r2SCAN meta-GGA gives Cu2Mg11O13 in C2/m (at 600 K) a frequency ω at which the normalized cumulative κ_L of 100 nm grains reaches 50% of 154 cm^-1 and a frequency ω at which the normalized cumulative κ_L of 100 nm grains reaches 90% of 391 cm^-1.